DFT results

Q: What does RPBE on r²SCAN geometries give for interstitial W in Ti2CN [I41/amd] (an ordered alloy) (remark: not checked against measurements; it pushes an atom of Ti off its site)?
A: The impurity formation energy of W with μ_W = E_bulk(W) is 9.95 eV.

Q: What does RPBE on rescaled r²SCAN geometries give for the bound H–vacancy pair, with the vacancy on the Hf site, in cubic hafnium nitride (HfN) [Fm-3m, #225] (H neighboring 1 N, incl. Hf vacancy formation, μ_H from H2(g), μ_Hf from pure Hf) (remark: not checked against measurements)?
A: The solution energy without ZPE correction is 2.28 eV and the ΔE_sol (with r2SCAN ZPE correction) is 2.43 eV.